formula	space group	case	method	calculated E<sub>g</sub> [eV]	measured
barium thallium niobium oxide Ba<sub>2</sub>TlNbO<sub>6</sub>	#87	-	DD-r2SCANH	4.10	-
P	#136	-	M06-SX	0.00	P (bulk phosphorene (black phosphorus)): band gap = 0.3 eV (298 K, bulk)
barium calcium zinc selenide BaCaZnSe<sub>3</sub>	#8	-	r2SCAN	2.27	-
CrAu2	I4/mmm	+1.2% uniaxial strain along [001]	PBEsol	0.00	-